{"compound": "Cd₃S₂Se", "space_group": "Fdd2, no. 43", "system": "(010) face, slab thickness = 18.8 Å", "method": "DFT (PBEsol)", "E_vac − E_VBM [eV]": 5.9}
{"compound": "CoPdNi₂", "space_group": "P6̄m2, no. 187", "system": "(112̄0) face, slab thickness = 7.7 Å", "method": "HSE06 hybrid DFT", "remark": "doubtful: it includes the strain energy of another functional's geometry", "γ_surf [J m⁻²]": 0.9}
{"compound": "VNbW₂O₁₀", "space_group": "P4mm, no. 99", "system": "neutral Va_O (next to 1 V and 1 W), 28-atom supercell, elemental reference states", "method": "optPBE-vdW", "remark": "doubtful: it includes the strain energy of another functional's geometry", "E_form [eV]": 4.1}
{"compound": "CaPtAs", "space_group": "Pmc2₁, no. 26", "system": "(110) face, slab thickness = 3.9 Å", "method": "r2SCAN meta-GGA", "γ_surf [J m⁻²]": 0.8}
{"compound": "VTaC₂", "space_group": "C2/m, no. 12", "system": "(100) face, slab thickness = 19.4 Å", "method": "r2SCAN meta-GGA", "γ_surf [J m⁻²]": 1.5}
{"compound": "Fe3In", "space_group": "P63/mmc", "system": "(0001) surface, 8.4 Å film", "method": "WC", "DOS near EF (about ±0.2 eV) [states/eV per atom]": 0.959, "near-EF spin polarization [%]": -60.69, "maximum atom-resolved spin moment [Bohr magnetons]": 2.521}
{"compound": "KAuCl₄", "space_group": "P2₁/c, no. 14", "system": "Mg_Au (site 1 of 2), 1 out of 4", "method": "r2SCAN meta-GGA", "net μ_spin per cell [Bohr magnetons]": 1, "maximum atom-resolved spin moment [Bohr magnetons]": 0.429}
{"compound": "TaOI2", "space_group": "C2/m", "system": "sheet, 1 layer", "method": "HSE06+D3", "remark": "doubtful", "mh* (harmonic average over directions) [mₑ]": 1.353}
{"compound": "Hg4S3Se", "space_group": "P3m1", "system": "Sb substituting for Se (site 2 of 2), 1 in 6", "method": "DFT (PBEsol)", "remark": "doubtful: the moment doesn't fit the electron count, so bands are partly filled on this k-mesh", "net μ_spin per cell [Bohr magnetons]": 0.679, "maximum atom-resolved spin moment [Bohr magnetons]": 0.125}
{"compound": "CaYRh₂", "space_group": "P4/mmm, no. 123", "system": "(110) face, slab thickness = 9.5 Å", "method": "HSE06 hybrid DFT", "calculated electronic band gap [eV]": 0.0}
{"compound": "CaPt₃PdB", "space_group": "P6/mmm, no. 191", "system": "neutral Pt_Pd, 36-atom supercell, elemental reference states", "method": "r2SCAN+SOC", "E_form [eV]": 0.0}
{"compound": "TiCu₂", "space_group": "Cmcm, no. 63", "system": "(010) face, slab thickness = 4.5 Å", "method": "SCAN+rVV10", "remark": "doubtful: it includes the strain energy of another functional's geometry", "γ_surf [J m⁻²]": 1.9}